Calculated properties

At the B2GP-PLYP-D3(BJ)//ωB97X-D3(BJ) level, the dissociation of gaseous ReI into Re and I atoms (remark: not checked against measurements; includes a large, rough spin-orbit shift; a ground state's spin is unsure) shows a bond dissociation energy (BDE) at 0 K of 1.96 eV.
At the LC-ωPBE-D3(BJ)/SMD//B3LYP-D4 level, Sn–O bond cleavage in the tin silicate cluster model Sn(OH)3–OSi(OH)3 by HF with H3O⁺ in aqueous solution (via initial addition of the incoming ligand to the metal, 1 M etchant as a preformed complex, 3 added explicit waters) (remark: this method missed its lab check; includes the metal's uptake of water; the metal may hold too few waters; forms with a further bridge, which can be much lower, were left out) shows a ΔG(separated reactants → reactant complex) at 25 °C of -56.1 kJ mol⁻¹, a first transition-state free energy referenced to the reactants at infinite separation (tin–fluorine bond formation, 25 °C) of -10.3 kJ mol⁻¹, a Gibbs free energy of the first intermediate (bond intact, new non-water ligand on the metal) relative to the separated reactants at 25 °C of -88.8 kJ mol⁻¹, a relative free energy of the bond-intact second intermediate bearing a new non-aqua ligand on the metal (25 °C, sum of isolated reactants set to zero) of -56.2 kJ mol⁻¹, a G(TS3, Sn-O breaking) − ΣG(isolated reactants) at 25 °C of -18.8 kJ mol⁻¹ and a free energy of the product complex with respect to the isolated reactants at 25 °C of -59.5 kJ mol⁻¹.
According to r2SCAN+rVV10, Gd-substituted Pbca ZrO2 (antipolar orthorhombic), Gd/(all cations) = 6.25%, compensating O vacancy site fraction = 1.56% (film constrained in plane to the (001) net of the polar phase, biaxially strained by -2%, own lowest-energy orientation, alloy modeled by one Zr30Gd2O63 SQS) has a mean Bader charge on Gd atoms of 2.19 e, a mean Bader charge on Zr atoms of 2.68 e and a mean Bader charge on O atoms of -1.35 e.
At the r²SCAN level, Rh_{Hf} in baddeleyite-type hafnium dioxide (total spin moment of 1 μB in the -2 charge state and 0 μB in the -3 charge state, with a metastable structure in the -2 charge state) (remark: this method missed its lab check) shows a (−2/−3) defect level above the top of the valence band of 3.33 eV and a (−2/−3) defect level below the bottom of the conduction band of 1.25 eV.
At the r2SCAN+rVV10 level, the reaction S (adatom) + Si (top layer) → S (top layer) + Si (adatom) (an adatom's exchange into the top layer) on clean silicon (001) 2×1 surface under an equibiaxial in-plane strain of +1.5% (in-plane supercell area 2.44 nm²) (remark: a bare dimer is flat rather than buckled in some state; on this stretched face a flat dimer may be lower) shows a ZPE correction to the reaction energy of -0.04 eV.
At the HSE06 level, w-GaN with Mg at 18.8% of the metal sites and charge-balancing vacancies at 6.25% of the N sites (fully relaxed, single Ga39Mg9N45 SQS, single domain) (remark: not checked against measurements) shows an elastic stiffness coefficient c11 (Voigt notation) of 269 GPa, an elastic stiffness coefficient c12 (Voigt notation) of 109 GPa, an elastic stiffness coefficient c13 (Voigt notation) of 84 GPa, an elastic stiffness coefficient c33 (Voigt notation) of 297 GPa and an elastic stiffness coefficient c44 (Voigt notation) of 75 GPa.
At the r2SCAN ΔSCF on HSE06 geometries level, a Ga atom (bonded to 1 O at 1.90 Å and 3 N at 1.94 to 1.95 Å; 0.9 Å into the GaN from the interface at the Ga face (0001) of GaN) in a stack of Al2O3/GaN(0001) (remark: atoms' shifts narrowly missed their lab check; one small model of the interface; the glass has partly ordered) shows a gallium 2p binding energy minus its average over the interior of the GaN of 0.19 eV.
At the HSE06//r2SCAN+rVV10 level, initially bare anatase TiO2(101), after replacing 5.2 O per nm² by S (1.16 nm² slab cell) shows a valence-band maximum (VBM) of the upper half-slab on the absolute vacuum scale of -7.46 eV and a lowest empty level of the top half of the slab, measured from vacuum of -5.36 eV.
According to RPBE on r2SCAN+rVV10 geometries, one Al atom on free-standing monolayer 1H-MoS2 with a vacancy of one Mo and three of its S neighbours (cut from the upper face) (remark: not checked against measurements; the top is a crossing of two electronic states; leaving the opening costs more) has a penetration barrier from above, relative to the landing site of 0.48 eV.
At the B2GP-PLYP-D3(BJ)//ωB97X-D3(BJ) level, the gas-phase dissociative electron attachment e⁻ + HfMe(NMe2) → Hf(NMe2) + CH3⁻ (remark: not checked against measurements; the spin-orbit correction may lower a closed shell slightly too much) shows an E_th (thermochemical, 0 K) of 3.07 eV.
According to DD-r2SCAN + one-dimensional multiphonon theory with HSE06 coupling, a v_{O}-Ga_{Zn} pair in indium gallium zinc oxide (InGaZnO4) [P2/m] (ordered-cation cell, O site, neighbours 2 Ga + 2 Zn, d_avg = 1.99 Å, M = 1 μB (q = +2), M = 0 μB (q = +1), metastable at q = +2) (remark: one charge is never the lowest (negative U); the pair isn't bound at some charges; depends on where the coupling is taken; such values missed their lab check badly, and real capture can be far faster) has a direct nonradiative multiphonon hole capture cross section at T = 300 K, initial charge state +1 of 2.1e-21 cm².
According to scalar-relativistic r2SCAN, a free pair of neutral technetium and lead atoms (lowest state identified, spin-unrestricted SCF) has a ⟨S²⟩(R = 1.5 Å) of 0.76, a ⟨S²⟩(R = 1.6 Å) of 3.80, a ⟨S²⟩(R = 1.8 Å) of 3.83, a ⟨S²⟩(R = 2 Å) of 3.96, a ⟨S²⟩(R = 2.2 Å) of 4.19 and a ⟨S²⟩(R = 2.4 Å) of 4.53.
At the r2SCAN-D4//PBE0-D3(BJ) level, the gas-phase reaction Ti(C5Me5)(OMe)3 → Ti(OMe)3 + C5Me5 (remark: not checked against measurements) shows a DH_298 (bond dissociation enthalpy) of 290.2 kJ mol⁻¹.
According to r²SCAN, a suspended 0.58 nm diameter [100]-oriented nanowire of titanium disilicide (TiSi2) [Fddd] (crystal axes a, b, c in increasing length, each repeating unit containing 9 atoms as Ti3Si6) (remark: not checked against measurements; partly reconstructed from the ideal cut; magnetic here, unlike the bulk, perhaps spuriously) has an excess energy with respect to bulk at 0 K of 1.116 eV per atom and an excess energy per unit nominal surface area at 0 K of 1.85 J/m2.
According to PBEsol ΔSCF on r2SCAN+rVV10 geometries, a C atom (bonded to 2 H, C and Ga; one of 3 alike) of intact adsorbed GaEt3 on Ru(0001)-(2×2) with 0.25 ML of O in hcp sites (coverage = 0.99/nm2) (remark: its lab check passed, but had no case like this; at best metastable, as a reacted form is lower) has a BE(C 1s) relative to the Fermi edge with single-line experimental calibration of 283.27 eV.
According to r²SCAN, wurtzite AlN with Ca on 16.7% of the cation sites and Zr on 16.7% of the cation sites ((0001) film at +1% biaxial strain, one quasi-random Al32Ca8Zr8N48 cell, single domain) (remark: not checked against measurements) has a piezoelectric coefficient e33 of 1.88 C/m2, a piezoelectric coefficient e31 of -0.64 C/m2, a piezoelectric coefficient e15 of -0.24 C/m2 and an e31,f of -1.65 C/m2.